First-principles data

gamma''-NbNi3 (I4/mmm, no. 139) by DFT (r2SCAN) -> unscreened plasma energy of free electrons 4.23 eV, least unscreened plasma energy over polarisations 3.53 eV, lowest plasmon 9.67 eV, interband onset 0.43 eV, sunlight absorbed by an opaque piece 42 %, daylight through a 10 nm film 10 %
Ca2MgSnN (P4/mmm) by DFT (r2SCAN) -> unscreened plasma energy of free electrons 3.40 eV, least unscreened plasma energy over polarisations 2.23 eV, lowest plasmon 2.01 eV, width of clear window above plasmon 0.00 eV, sunlight absorbed by an opaque piece 59 %, daylight through a 10 nm film 53 %
Ca2AgAu3Ge4 (P-4m2, no. 115) by DFT (r2SCAN) -> unscreened plasma energy of free electrons 5.11 eV, least unscreened plasma energy over polarisations 4.88 eV, lowest plasmon 13.35 eV, plasmonic quality −ε1/ε2 at 633 nm 0.64, sunlight absorbed by an opaque piece 36 %, daylight through a 10 nm film 45 %
MoAlB4 (Immm, no. 71) by DFT (r2SCAN) -> unscreened plasma energy of free electrons 5.48 eV, least unscreened plasma energy over polarisations 4.48 eV, lowest plasmon 22.49 eV, sunlight absorbed by an opaque piece 49 %, daylight through a 10 nm film 38 %, width of hyperbolic range 0.00 eV
SrGaSi (Pmmm) by DFT (r2SCAN) -> unscreened plasma energy of free electrons 3.85 eV, least unscreened plasma energy over polarisations 2.84 eV, lowest plasmon 12.81 eV, sunlight absorbed by an opaque piece 57 %, daylight through a 10 nm film 37 %, width of hyperbolic range 0.00 eV
Au2SbF8 (C2/m, no. 12) by r2SCAN+rVV10 -> unscreened plasma energy of free electrons 2.56 eV, least unscreened plasma energy over polarisations 0.06 eV, lowest plasmon 2.05 eV, interband onset 2.39 eV, width of clear window above plasmon 0.34 eV, sunlight absorbed by an opaque piece 73 %
TbPtGe2 (Immm, no. 71) by DFT (r2SCAN) -> unscreened plasma energy of free electrons 3.49 eV, least unscreened plasma energy over polarisations 2.48 eV, lowest plasmon 16.67 eV, sunlight absorbed by an opaque piece 49 %, daylight through a 10 nm film 25 %, width of hyperbolic range 0.00 eV
MnPd3 (Fm-3m, no. 225) by DFT (r2SCAN) -> unscreened plasma energy of free electrons 3.08 eV, lowest plasmon 7.86 eV, plasmonic quality −ε1/ε2 at 633 nm 0.20, sunlight absorbed by an opaque piece 37 %, daylight through a 10 nm film 20 %, mean interband ε2 from 800 to 2500 nm 45
Ba2Au3In4Ge (P-4m2, no. 115) by DFT (r2SCAN) -> unscreened plasma energy of free electrons 3.68 eV, least unscreened plasma energy over polarisations 2.08 eV, lowest plasmon 10.43 eV, plasmonic quality −ε1/ε2 at 633 nm 0.47, sunlight absorbed by an opaque piece 37 %, daylight through a 10 nm film 30 %
Ba5Ge3 (P4/ncc, no. 130) by DFT (r2SCAN) -> unscreened plasma energy of free electrons 0.78 eV, least unscreened plasma energy over polarisations 0.63 eV, lowest plasmon 9.27 eV, sunlight absorbed by an opaque piece 58 %, daylight through a 10 nm film 30 %, width of hyperbolic range 0.00 eV
LaCo2Cu (R-3m, no. 166) by DFT (r2SCAN) -> unscreened plasma energy of free electrons 3.31 eV, least unscreened plasma energy over polarisations 2.46 eV, lowest plasmon 9.66 eV, plasmonic quality −ε1/ε2 at 633 nm 0.10, sunlight absorbed by an opaque piece 40 %, daylight through a 10 nm film 24 %
La3SiN (P4/mbm, no. 127) by r2SCAN+rVV10 -> unscreened plasma energy of free electrons 3.16 eV, least unscreened plasma energy over polarisations 2.98 eV, lowest plasmon 11.80 eV, sunlight absorbed by an opaque piece 52 %, daylight through a 10 nm film 30 %, width of hyperbolic range 0.00 eV